Formula, Symmetry, Method, Bulk modulus B [GPa]
tetragonal Ca₅Sb₃F, "I4/mcm, #140", r2SCAN+rVV10, 44